Computed values

A neutral Mo-on-Se antisite defect (Mo$_{\mathrm{Se}}$) (next to 2 Mo and 1 Ti) in orthorhombic TiMo$_3$S$_4$Se$_4$ in Pmm2, no. 25 (24-atom host supercell) was studied in r²SCAN+rVV10, where its density of states within about 0.4 eV of the Fermi level equals 0.273 states/eV per atom.

A neutral In vacancy in Ca4In2N in I41/amd (28-atom cell) was studied in DFT-r2SCAN, where its density of states within about 0.4 eV of the Fermi level equals 0.336 states/eV per atom.